Q: What does LDA give for the (11-20) surface of FePtSi4 in R-3m (7.6 Å film) (remark: doubtful)?
A: The calculated E_g is 0.00 eV.

Task: estimate the PBE+D3(BJ) result for Mo₂S₃Se₃W in Cm.
Answer: harmonic mean of the directional hole effective masses 0.776 m_0

Q: What does HSE06@PBE give for Al₂LaLuO₆ in Imm2?
A: The calculated E_g is 6.40 eV.

Task: estimate the PET-OMat-S (machine-learned potential) result for MnNb in Cmmm.
Answer: E_form 0.09 eV/atom

Task: estimate the MACE-MPA-0 (machine-learned potential) result for Bi at the Nb position in N₃NbTi₂ in I4/mmm (substitution level 1/5).
Answer: substitutional energy 6.86 eV

Task: estimate the PW91 result for Al at the Si position (site 3 of 5) in Mo₂Si₁₀W₃ in C2/m (10% Al substitution).
Answer: electronic DOS in a window of about ±0.4 eV centered on the Fermi energy 0.208 states/eV per atom

Task: estimate the r2SCAN+D3(BJ)-ATM result for the (100) surface of SrCl2 in Pnnm (16.5 Å film).
Answer: E_surf 0.36 J/m2

Q: What does PBE+D3(BJ) give for Ti at the La position in 2H-Br₂La in P6₃/mmc (substitution level 1/8)?
A: The cell length a is 3.999 Å, the cell parameter along the c axis is 13.70 Å, the mean dopant-site bond length (CN = 6) is 2.754 Å and the relative change in volume per atom is -3.512 %.

Task: estimate the GGA-PBEsol result for As at the Se position in PtSeTe in P3m1 (substitution level 1/9) (remark: doubtful).
Answer: electronic DOS in a window of about ±0.4 eV centered on the Fermi energy 0.312 states/eV per atom

Task: estimate the GGA-PBE result for Fe5Co2Pt2Ni in P2/m.
Answer: electronic DOS in a window of about ±0.4 eV centered on the Fermi energy 0.845 states/eV per atom, spin polarization near the Fermi level -41.95 % and maximum site-projected spin moment 2.706 μ_B

Q: What does AM05 give for a neutral Sb-on-In antisite defect (next to 3 P and 1 Sb) in AsIn₅P₂Sb₂ in Cm (30-atom supercell)?
A: The calculated energy separation between the highest filled and lowest empty states is 0.000 eV.

Task: estimate the GGA-PBE result for a neutral vacant Al site (site 2 of 2) in Al₂GaInO₆ in R3 (supercell size: 40 atoms, reference: pure elements).
Answer: formation enthalpy 11.13 eV